We ran r2SCAN on SnAu₁₄Sb in Amm2 and found that its tin electric field gradient (Vzz) is 7.75 ×10²¹ V/m², its η of the EFG at Sn is 0.33, its antimony electric field gradient (Vzz) is -6.08 ×10²¹ V/m², its η of the EFG at Sb is 0.06, its abs(CQ) for Sb is 79.8 MHz and its highest Sb NQR frequency is 23.9 MHz.
When Au₂Cs₄Te in I4̄2d is calculated with r2SCAN, the cesium electric field gradient (Vzz) is -6.65 ×10²¹ V/m², the η of the EFG at Cs is 0.63, the abs(CQ) for Cs is 0.552 MHz, the highest Cs NQR frequency is 0.113 MHz, the tellurium electric field gradient (Vzz) is 0.45 ×10²¹ V/m² and the η of the EFG at Te is 0.00.
We ran r2SCAN+U on CeLaBr₅ in P2₁/m and found that its lanthanum electric field gradient (Vzz) is 5.72 ×10²¹ V/m², its η of the EFG at La is 0.81, its abs(CQ) for La is 28.5 MHz and its highest La NQR frequency is 5.67 MHz.
We ran r2SCAN on Nb₄TaB₆ in Cmmm and found that its tantalum electric field gradient (Vzz) is -13.0 ×10²¹ V/m², its η of the EFG at Ta is 0.76, its abs(CQ) for Ta is 999 MHz and its highest Ta NQR frequency is 201 MHz.
We ran r2SCAN+rVV10 on Cs₄HBrCl₂ in P2/m and found that its hydrogen electric field gradient (Vzz) is -0.006 ×10²¹ V/m², its η of the EFG at H is 0.41, its abs(CQ) for H is 0.0004 MHz, its highest H NQR frequency is 0.0004 MHz, its bromine electric field gradient (Vzz) is 0.50 ×10²¹ V/m² and its η of the EFG at Br is 0.21.
We ran r2SCAN on Hf3O in P6322 and found that its hafnium electric field gradient (Vzz) is 6.94 ×10²¹ V/m², its η of the EFG at Hf is 0.62, its abs(CQ) for Hf is 566 MHz, its highest Hf NQR frequency is 116 MHz, its oxygen electric field gradient (Vzz) is -0.58 ×10²¹ V/m² and its η of the EFG at O is 0.00.
We ran r2SCAN+rVV10 on UKCsSe₄ in Cmcm and found that its cesium electric field gradient (Vzz) is 0.77 ×10²¹ V/m², its η of the EFG at Cs is 0.88, its abs(CQ) for Cs is 0.064 MHz, its highest Cs NQR frequency is 0.013 MHz, its potassium electric field gradient (Vzz) is -0.154 ×10²¹ V/m² and its η of the EFG at K is 0.69.
We ran r2SCAN on La5Au2Ge2 in Cmce and found that its germanium electric field gradient (Vzz) is 9.24 ×10²¹ V/m², its η of the EFG at Ge is 0.34, its abs(CQ) for Ge is 43.8 MHz and its highest Ge NQR frequency is 7.23 MHz.
We ran r2SCAN+rVV10 on CuYBaTe₂S in Cmcm and found that its sulfur electric field gradient (Vzz) is 5.56 ×10²¹ V/m², its η of the EFG at S is 0.33, its abs(CQ) for S is 9.32 MHz and its highest S NQR frequency is 4.74 MHz.
We ran r2SCAN+rVV10 on TlIBr₄ in C2/c and found that its thallium electric field gradient (Vzz) is -2.91 ×10²¹ V/m², its η of the EFG at Tl is 0.43, its iodine electric field gradient (Vzz) is 169 ×10²¹ V/m², its η of the EFG at I is 0.00, its abs(CQ) for I is 2811 MHz and its highest I NQR frequency is 843 MHz.
When Cu₃SbTe₄ in Pmn2₁ is calculated with r2SCAN+rVV10, the antimony electric field gradient (Vzz) is -0.98 ×10²¹ V/m², the η of the EFG at Sb is 0.34, the abs(CQ) for Sb is 12.8 MHz and the highest Sb NQR frequency is 3.77 MHz.
When Ni₂GeP in Pnma is calculated with r2SCAN, the germanium electric field gradient (Vzz) is 10.6 ×10²¹ V/m², the η of the EFG at Ge is 0.68, the abs(CQ) for Ge is 50.0 MHz, the highest Ge NQR frequency is 8.02 MHz, the phosphorus electric field gradient (Vzz) is 2.85 ×10²¹ V/m² and the η of the EFG at P is 0.52.